DFT results

r²SCAN+rVV10 run on unpassivated Ru(0001) surface, reaction Ti(NMe2)4 → Ti(NMe2)3* + NMe2* (dissociative adsorption), 1.01 nm² surface cell finished: Ti-N distance at the transition state (a bond that the reaction breaks) = 2.51 Å, lower bound on the transition state's imaginary frequency = 210 cm-1